Computed values

r2SCAN+rVV10 gives the (001) surface of Cs2AgNbS4 (Fddd) an E<sub>surf</sub> of 0.19 J/m^2. r2SCAN predicts that the (01-12) surface of Ca<sub>2</sub>RhZn<sub>6</sub> (R-3m) has an E<sub>surf</sub> of 0.94 J/m^2.